{"formula": "Na₂YPuO₆", "sg": "R3, #146", "xc": "r2SCAN+U", "average Bader charge of Na [e]": 0.89, "average Bader charge of Y [e]": 2.26, "average Bader charge of Pu [e]": 2.78, "average Bader charge of O [e]": -1.14}
{"formula": "RbNb₄Br₁₁", "sg": "Pmma, #51", "xc": "r2SCAN+rVV10", "hole effective mass along the a axis [m0]": 1.3, "hole effective mass along [001] [m0]": 6.2, "effective hole mass parallel to b [m0]": 16}
{"formula": "K₂Na₂ZnAs₂", "sg": "R3̄m, #166", "xc": "r2SCAN+rVV10 shifted to the HSE06 gap", "ordinary refractive index at 589 nm": 2.55, "refractive index n in the crystallographic c direction at λ = 589 nm": 3.22}
{"formula": "Y₃Ga₂", "sg": "P4/mbm, #127", "xc": "r²SCAN", "average Bader charge of Y [e]": 1.27, "average Bader charge of Ga [e]": -1.90}
{"formula": "HfIr2Au", "sg": "P4/mmm", "xc": "r²SCAN", "maximum ρλ over the transport axes [×10⁻¹⁶ Ω m²]": 13.2}
{"formula": "CsRbVSe₃", "sg": "C2/m, #12", "xc": "r2SCAN+rVV10", "enthalpy of formation [eV atom⁻¹]": -1.26}
{"formula": "Ba₂AlGe₂", "sg": "Ibam, #72", "xc": "r²SCAN", "single-crystal elastic constant C44 [GPa]": 12.6, "single-crystal elastic constant C55 [GPa]": 20.2, "single-crystal elastic constant C66 [GPa]": 13.8}
{"formula": "Sc₆GeSe₃S₂", "sg": "C2/m, #12", "xc": "r²SCAN", "enthalpy of formation [eV atom⁻¹]": -1.81}
{"formula": "MoCoNi₂", "sg": "I4̄m2, #119", "xc": "r²SCAN", "shear elastic modulus [GPa]": 105, "E [GPa]": 274, "Poisson's ratio": 0.31, "calculated density [g/cc]": 9.73, "B [GPa]": 234, "universal anisotropic index": 0.74}
{"formula": "SrRhGe₃", "sg": "I4mm, #107", "xc": "r²SCAN", "ε2^inter(3 eV)": 16, "ε2^inter(5 eV)": 7.1}
{"formula": "CaMo₂O₇", "sg": "P2₁, #4", "xc": "r²SCAN", "bulk modulus K [GPa]": 23}
{"formula": "La₃Ni₂Ga₂", "sg": "Pbcm, #57", "xc": "r²SCAN", "enthalpy of formation [eV atom⁻¹]": -0.53}